Computed values

PBEsol on HSE06 geometries predicts that a carbon dopant on a nitrogen site complexed with a carbon dopant on a nitrogen site (C_N–C_N) in sinoite (Si2N2O) (charge +1, spin 1/2, about C1 symmetry, nucleus: N with 3 Si at 1.70 to 1.73 Å, 2.91 Å from the atom with the most spin) (remark: this charge is never the stable one) has an isotropic ¹⁴N hyperfine coupling a of 0.59 MHz, an axial ¹⁴N hyperfine coupling b (A∥ = a + 2b) of 1.94 MHz, a quadrupole coupling eQVzz/h of ¹⁴N of -1.70 MHz and a net spin on the atom (in its Voronoi cell) of 0.038 electrons.

hybrid DFT (HSE06) predicts that an aluminum dopant on a silicon site complexed with hydrogen in an interstitial position (Al_Si–H_i) in beta-Si3N4 (charge -1, spin 1/2, about Cs symmetry, nucleus: N with 3 Si at 1.73 to 1.75 Å, 2.46 Å from the atom with the most spin) (remark: this charge is never the stable one) has an isotropic ¹⁴N hyperfine coupling a of 4.55 MHz, an axial ¹⁴N hyperfine coupling b (A∥ = a + 2b) of 2.54 MHz, a quadrupole coupling eQVzz/h of ¹⁴N of -2.33 MHz, a field-gradient asymmetry η of 0.15, a net spin on the atom (in its Voronoi cell) of 0.040 electrons and a net s spin on the atom (in its PAW sphere) of 0.002 electrons.

hybrid DFT (HSE06) gives As on N's site next to a vacancy of Ga in wurtzite GaN (P63mc) (charge -2, spin 1/2, about Cs symmetry, nucleus: N with 3 Ga at 1.87 to 1.88 Å, 2.77 Å from the atom with the most spin, mean of 3 alike) an isotropic ¹⁴N hyperfine coupling a of 22.3 MHz, an axial ¹⁴N hyperfine coupling b (A∥ = a + 2b) of 5.89 MHz, a quadrupole coupling eQVzz/h of ¹⁴N of -1.62 MHz, a field-gradient asymmetry η of 0.11, a net spin on the atom (in its Voronoi cell) of 0.117 electrons and a net s spin on the atom (in its PAW sphere) of 0.009 electrons.

PBEsol on HSE06 geometries gives an aluminum interstitial (Al_i) in 2H-AlN (charge 0, spin 1/2, about Cs symmetry, nucleus: N with 5 Al at 1.94 to 2.12 Å, 3.82 Å from the atom with the most spin, mean of 2 alike) an isotropic ¹⁴N hyperfine coupling a of 15.6 MHz, an axial ¹⁴N hyperfine coupling b (A∥ = a + 2b) of 0.77 MHz, a quadrupole coupling eQVzz/h of ¹⁴N of -0.35 MHz and a net spin on the atom (in its Voronoi cell) of 0.026 electrons.

PBEsol on HSE06 geometries predicts that a nitrogen dopant on an oxygen site (N_O) in monoclinic Ga2O3 (charge +2, spin 1/2, on the O site with 3 Ga at a mean 1.91 Å, about C1 symmetry, nucleus: N with 1 O at 1.35 Å and 2 Ga at 1.95 to 2.10 Å, part of the defect and with the most spin) has an isotropic ¹⁴N hyperfine coupling a of 21.1 MHz, an axial ¹⁴N hyperfine coupling b (A∥ = a + 2b) of 32.2 MHz, a quadrupole coupling eQVzz/h of ¹⁴N of -4.61 MHz and a net spin on the atom (in its Voronoi cell) of 0.625 electrons.

DD-PBE0 on HSE06 geometries gives a nitrogen dopant on an oxygen site complexed with the oxygen vacancy (N_O–V_O) in sapphire (Al2O3) (charge 0, spin 1/2, about C1 symmetry, nucleus: N with 4 Al at 1.83 to 1.88 Å, part of the defect, 4.12 Å from the atom with the most spin) an isotropic ¹⁴N hyperfine coupling a of 12.8 MHz, an axial ¹⁴N hyperfine coupling b (A∥ = a + 2b) of 3.17 MHz, a quadrupole coupling eQVzz/h of ¹⁴N of 1.26 MHz and a net spin on the atom (in its Voronoi cell) of 0.063 electrons.

hybrid DFT (HSE06) gives Mg on Si's site next to N on O's site in alpha-quartz SiO2 (P3221) (charge +2, spin 1/2, about C1 symmetry, nucleus: N with 2 O at 1.31 to 1.47 Å, part of the defect and with the most spin) an isotropic ¹⁴N hyperfine coupling a of 40.6 MHz, an axial ¹⁴N hyperfine coupling b (A∥ = a + 2b) of 47.0 MHz, a quadrupole coupling eQVzz/h of ¹⁴N of 5.65 MHz, a field-gradient asymmetry η of 0.43, a net spin on the atom (in its Voronoi cell) of 0.770 electrons and a net s spin on the atom (in its PAW sphere) of 0.024 electrons.

r²SCAN on HSE06 geometries gives a magnesium dopant on a hafnium site complexed with a nitrogen dopant on an oxygen site (Mg_Hf–N_O) in monoclinic HfO2 (#14) (charge +2, spin 1/2, on the O site with 3 Hf at a mean 2.08 Å, about C1 symmetry, nucleus: N with 2 O at 1.31 to 1.36 Å, 1 Mg at 2.03 Å and 1 Hf at 2.61 Å, part of the defect and with the most spin) (remark: in a test radical the isotropic part was over 25% off the all-electron value) an isotropic ¹⁴N hyperfine coupling a of 41.7 MHz and an axial ¹⁴N hyperfine coupling b (A∥ = a + 2b) of 34.5 MHz.